Computed values

At the PET-OMat-S (machine-learned potential) level, Hf₃Mn₃GaSb₂ [P6̄2m, #189] shows a volume of 19 Å³/atom.

According to TM, a (100)-oriented Mg₄RhNi surface [I422, #97] (film thickness 6.2 Å) (remark: doubtful: it includes the strain energy of another functional's geometry) has a surface energy of 1.6 J/m2.

At the hybrid DFT (HSE06) level, the (100) surface of CsRb4I5 [Immm] (7.8 Å film) shows a mean distance to the nearest neighbour of 3.669 Å, a distance between the film's outermost nuclei of 5.369 Å and a shortest distance between two atoms of 3.603 Å.

At the DFT (r2SCAN) level, the point defect Ga_Si in YMo₂Si₂C [P4/mmm, #123] (1-in-16 replacement) shows a density of states within about 0.4 eV of the Fermi level of 0.483 states/eV per atom.

According to DFT (PBEsol), the point defect As_Sb (next to 2 Mo, 3 Sb and 1 V) in VMoSb₄ [Cm, #8] (1-in-24 replacement) has a density of states within about 0.4 eV of the Fermi level of 0.517 states/eV per atom.

At the DFT (PBEsol) level, a (010)-oriented Cd₃Se₂Te surface [Cc, #9] (film thickness 3.8 Å) shows an ionization energy of 5.5 eV.

At the DFT (r2SCAN) level, the point defect Ge_As (next to 4 Al) in Ga₃Al₂As₃Sb₂ [C2, #5] (1-in-9 replacement) shows a calculated widest gap near the Fermi level of 0.667 eV and a calculated gap between filled and empty levels of 0.000 eV.

According to DFT (PBEsol), the point defect V_Mo⁰ in LiLa₂MoO₆ [P2₁/c, #14] (40-atom supercell) has a net spin moment of the cell of 2 μB.

According to PET-OMat-S (machine-learned potential), NbW3C4 [Fmm2] has a formation energy of -0.2 eV/atom.

According to hybrid DFT (HSE06), a (101)-oriented film of BaCo₂N₂ (around 8 Å in thickness, indices relative to the ordered structure's axes, outermost Co exchanged for Cu) (remark: doubtful) has an ionization energy of 3.8 eV.

According to PBEsol+DMFT, Mn₂Rh₃Ge [P3̄m1, #164] has a largest lasting moment of a d shell in the paramagnet of 3.881 μB and a largest instantaneous moment of a d shell of 3.993 μB.

According to optB88-vdW, the (010) surface of Cd5S3Se2 [Cm] (6.3 Å film) has an ionization energy of 5.8 eV.

At the AM05 level, the point defect V_Sr⁰ in Sr₂NiH₅ [I4mm, #107] (32-atom supercell) shows a density of states within about 0.4 eV of the Fermi level of 0.203 states/eV per atom.

At the hybrid DFT (HSE06) level, the point defect Sn_Ti in Cu3Au-type TiPt₃ (25% Sn doping) shows a density of states within about 0.4 eV of the Fermi level of 0.242 states/eV per atom.

At the r²SCAN+D3(BJ) level, RhTeBr [C2/m, #12] shows a calculated smallest direct gap of 0.794 eV.

At the PET-OMAD-S (machine-learned potential) level, Ba₄N₂HBr [R3̄m, #166] shows a bulk modulus of 34 GPa.